Simulation summary

According to r2SCAN meta-GGA, one impact of a neutral 25 eV Ar atom on single-layer WSe₂ (normal-incidence trajectory aimed 0.1 Å off the highest atom (Se), 0.10 Å from Se at the top and 1.81 Å from W at depth 1.7 Å below the top, slab at 0 K, at the moment the force on the projectile is greatest) (remark: not checked against measurements; one trajectory, not a mean) has a potential energy (relative to the slab at rest and the projectile far away) of 17.33 eV.